* fluorinated (1̄11) surface of monoclinic HfO₂ with 18.3 F atoms per nm², surface Hf atom (bonded to 4 F and 4 O; 2.3 Å below the adsorbate-free surface's top heavy atom) beside intact adsorbed MoO2Cl2, coverage 0.76 per nm²: HSE06 ΔSCF on r²SCAN+rVV10 geometries (remark: its lab check passed, but had no case like this; the surface is metastable, as it has a lower form; a bond of the surface opens; less sure for a transition metal in a compound) XPS chemical shift of Hf 4f7/2 from the substrate component 1.13 eV
* dehydrated amorphous SiO₂ with strained, exposed Si sites and 1.4 free OH/nm², Hf atom (in C11H13Hf; bonded to 11 C, and to O of the surface) of reacted HfCp2Me2 (split into C11H13Hf (on O) and CH3 (on Si)), coverage 0.69 per nm²: PBEsol ΔSCF on r²SCAN+rVV10 geometries (remark: not checked against measurements; one small patch, and a learned potential made the glass; the surface is metastable, as it has a lower form; other products may be lower; less sure for a transition metal in a compound) core-level Hf 4f7/2 binding-energy shift (relative to Hf bonded to 12 C in gaseous HfCp2Me2) 0.35 eV